* cubic GaAs(100) covered by orthorhombic SrZrO3(010), lattice match 2: r²SCAN+rVV10 with HSE06 band edges ΔE_v (SrZrO3 relative to GaAs) -2.81 eV, ΔE_c (SrZrO3 relative to GaAs) 1.18 eV
* rhombohedral Al2O3(01-12) covered by rhombohedral FeBO3(10-11), lattice match 2: r²SCAN+rVV10 with HSE06 band edges ΔE_v (FeBO3 relative to Al2O3) 0.691 eV, ΔE_c (FeBO3 relative to Al2O3) -3.77 eV
* orthorhombic YAlO3(001) covered by orthorhombic Rb2PtS2(001): r²SCAN+rVV10 with HSE06 band edges ΔE_v (Rb2PtS2 relative to YAlO3) 4.75 eV, ΔE_c (Rb2PtS2 relative to YAlO3) -0.191 eV
* rhombohedral TlBiS2(01-12) covered by cubic PbTiO3(100): r²SCAN+rVV10 with HSE06 band edges ΔE_v (PbTiO3 relative to TlBiS2) -1.57 eV, ΔE_c (PbTiO3 relative to TlBiS2) 0.742 eV
* Fdd2 Ag2O3(010) on I41/a SrZnF4(001): r²SCAN+rVV10 with HSE06 band edges ΔE_v (Ag2O3 relative to SrZnF4) 2.28 eV, ΔE_c (Ag2O3 relative to SrZnF4) -3.67 eV
* trigonal SnS2(0001) covered by orthorhombic SrV2O6(100): r²SCAN+rVV10 with HSE06 band edges ΔE_v (SrV2O6 relative to SnS2) -2.84 eV, ΔE_c (SrV2O6 relative to SnS2) -0.922 eV
* orthorhombic Gd3NbO7(111) covered by trigonal Se(10-10): r²SCAN+rVV10 with HSE06 band edges (remark: 4f levels left out) ΔE_v (Se relative to Gd3NbO7) 1.93 eV, ΔE_c (Se relative to Gd3NbO7) -0.755 eV
* trigonal BaMg2Bi2(0001) covered by monoclinic In2Ge2O7(010): r²SCAN+rVV10 with HSE06 band edges ΔE_v (In2Ge2O7 relative to BaMg2Bi2) -4.20 eV, ΔE_c (In2Ge2O7 relative to BaMg2Bi2) -0.895 eV
* P-4m2 AlInAs2(112) [zincblende (110)] on P-43m Cu3TaSe4(110): r²SCAN+rVV10 with HSE06 band edges ΔE_v (AlInAs2 relative to Cu3TaSe4) 0.509 eV, ΔE_c (AlInAs2 relative to Cu3TaSe4) -0.488 eV
* cubic Lu2Ti2O7(110) covered by cubic BAs(110): r²SCAN+rVV10 with HSE06 band edges ΔE_v (BAs relative to Lu2Ti2O7) 3.30 eV, ΔE_c (BAs relative to Lu2Ti2O7) 0.780 eV
* F-43m ScPtSb(100) on Fm-3m KBr(100), fit 2: r²SCAN+rVV10 with HSE06 band edges ΔE_v (ScPtSb relative to KBr) 4.76 eV, ΔE_c (ScPtSb relative to KBr) 0.0232 eV
* F-43m GaAs(110) on I-43d Sc4C3(110): r²SCAN+rVV10 with HSE06 band edges ΔE_v (GaAs relative to Sc4C3) -0.950 eV, ΔE_c (GaAs relative to Sc4C3) -0.614 eV
* P42/mnm SnO2(100) on P-3m1 CaZn2P2(10-11): r²SCAN+rVV10 with HSE06 band edges ΔE_v (SnO2 relative to CaZn2P2) -3.47 eV, ΔE_c (SnO2 relative to CaZn2P2) -2.12 eV
* rhombohedral MoS2(0001) covered by orthorhombic Zn2SnO4(101) [spinel (111)]: r²SCAN+rVV10 with HSE06 band edges ΔE_v (Zn2SnO4 relative to MoS2) -0.171 eV, ΔE_c (Zn2SnO4 relative to MoS2) 1.23 eV
* hexagonal GaN(10-10) covered by cubic MgS(100): r²SCAN+rVV10 with HSE06 band edges ΔE_v (MgS relative to GaN) 0.0511 eV, ΔE_c (MgS relative to GaN) 0.686 eV
* monoclinic TaON(100) covered by ferroelectric orthorhombic HfO2(100): r²SCAN+rVV10 with HSE06 band edges ΔE_v (HfO2 relative to TaON) -1.39 eV, ΔE_c (HfO2 relative to TaON) 1.57 eV
* rhombohedral CdCN2(01-12) covered by rhombohedral ZnPdF6(01-12): r²SCAN+rVV10 with HSE06 band edges ΔE_v (ZnPdF6 relative to CdCN2) -3.06 eV, ΔE_c (ZnPdF6 relative to CdCN2) -2.75 eV
* rhombohedral BaTiO3(11-20) covered by tetragonal AgLaOS(001): r²SCAN+rVV10 with HSE06 band edges ΔE_v (AgLaOS relative to BaTiO3) 2.35 eV, ΔE_c (AgLaOS relative to BaTiO3) 1.08 eV
* cubic InP(100) covered by hexagonal KSnAs(10-10): r²SCAN+rVV10 with HSE06 band edges ΔE_v (KSnAs relative to InP) 1.38 eV, ΔE_c (KSnAs relative to InP) 0.860 eV
* P-4m2 HgCdTe2(100) [zincblende (110)] on Pnma LaGaO3(100): r²SCAN+rVV10 with HSE06 band edges ΔE_v (HgCdTe2 relative to LaGaO3) 2.68 eV, ΔE_c (HgCdTe2 relative to LaGaO3) -2.39 eV
* B3 AlSb(110) covered by tetragonal Ba4As2O(001): r²SCAN+rVV10 with HSE06 band edges ΔE_v (Ba4As2O relative to AlSb) -0.321 eV, ΔE_c (Ba4As2O relative to AlSb) -0.743 eV
* I-42m Cu2ZnSiTe4(001) on F-43m AlSb(110): r²SCAN+rVV10 with HSE06 band edges ΔE_v (Cu2ZnSiTe4 relative to AlSb) 0.0964 eV, ΔE_c (Cu2ZnSiTe4 relative to AlSb) -0.579 eV
* monoclinic Ga2O3(100) covered by cubic GaN(110): r²SCAN+rVV10 with HSE06 band edges ΔE_v (GaN relative to Ga2O3) 2.22 eV, ΔE_c (GaN relative to Ga2O3) 1.06 eV [measured: the interface of GaN with Ga2O3: valence band offset 0.9 eV (GaN's edge is the higher, anodic oxidation, P-F plot), conduction band offset 0.3 eV (Ga2O3's edge is the higher, electron-beam evaporated Ga2O3, XPS)]
* P63mc CdSe(10-10) on C2/c Y2SiO5(10-1): r²SCAN+rVV10 with HSE06 band edges ΔE_v (CdSe relative to Y2SiO5) 2.41 eV, ΔE_c (CdSe relative to Y2SiO5) -2.69 eV
* Pnma MoO3(100) on Pnma GeSe(001): r²SCAN+rVV10 with HSE06 band edges ΔE_v (MoO3 relative to GeSe) -2.67 eV, ΔE_c (MoO3 relative to GeSe) -0.795 eV
* orthorhombic ScAlO3(100) covered by cubic CuI(110), lattice match 2: r²SCAN+rVV10 with HSE06 band edges ΔE_v (CuI relative to ScAlO3) 3.14 eV, ΔE_c (CuI relative to ScAlO3) -0.836 eV
* P212121 As2O5(100) on Pm-3m BaSnO3(100): r²SCAN+rVV10 with HSE06 band edges ΔE_v (As2O5 relative to BaSnO3) -1.71 eV, ΔE_c (As2O5 relative to BaSnO3) -0.506 eV
* orthorhombic MoO3(100) covered by cubic ZnSe(110): r²SCAN+rVV10 with HSE06 band edges ΔE_v (ZnSe relative to MoO3) 2.63 eV, ΔE_c (ZnSe relative to MoO3) 1.76 eV
* I-42d MgGeAs2(100) on I41/amd CaCrO4(110): r²SCAN+rVV10 with HSE06 band edges ΔE_v (MgGeAs2 relative to CaCrO4) 2.45 eV, ΔE_c (MgGeAs2 relative to CaCrO4) 0.407 eV
* tetragonal Ba3In2O6(001) covered by orthorhombic InBr(010): r²SCAN+rVV10 with HSE06 band edges ΔE_v (InBr relative to Ba3In2O6) 1.89 eV, ΔE_c (InBr relative to Ba3In2O6) 1.09 eV
* orthorhombic YF3(010) covered by tetragonal CuGaS2(110): r²SCAN+rVV10 with HSE06 band edges ΔE_v (CuGaS2 relative to YF3) 5.37 eV, ΔE_c (CuGaS2 relative to YF3) -2.76 eV
* orthorhombic AgCuS(001) covered by rhombohedral YOF(0001): r²SCAN+rVV10 with HSE06 band edges ΔE_v (YOF relative to AgCuS) -2.28 eV, ΔE_c (YOF relative to AgCuS) 3.25 eV